| crystal | space group | case | method | remark | result |
|---|---|---|---|---|---|
| Y10S19 | #86 | - | HSE06 | - | computed lowest direct bandgap 1.22 eV; computed fundamental gap including spin–orbit effects 1.22 eV |
| Sc2TiO5 | Cmcm | - | r²SCAN | - | crystal density 3.62 g/cm^3; energy relative to the most stable decomposition products 8 meV/atom; E_coh 7.01 eV atom⁻¹ |
| RaGe4O9 | #150 | - | r²SCAN | - | crystal density 5.76 g/cm^3; energy relative to the most stable decomposition products -42 meV/atom; E_coh 5.12 eV atom⁻¹ |
| ordered ScSb0.5P0.5 | #194 | - | r²SCAN | - | crystal density 4.58 g/cm^3; energy relative to the most stable decomposition products 23 meV/atom; E_coh 4.88 eV atom⁻¹; electronic DOS g(EF) 0.23 per eV per atom |
| ordered InSb0.125As0.875 | #216 | Zr_In | a hydrogen-like model (on r2SCAN+rVV10's band mass) | a hydrogen-like estimate | deepest defect transition level measured from the nearer of the VBM and CBM (HSE06) 0.00 eV; EC − ED for Zr (HSE06) 0.00 eV |
| YInSe3 | Cmc21 | - | HSE06 | - | computed lowest direct bandgap 2.19 eV |
| Al3Y2Si | #25 | - | r²SCAN | - | K0 75 GPa |
| V7In24AsO56 | #42 | - | r²SCAN | - | formation energy -1.98 eV atom⁻¹ |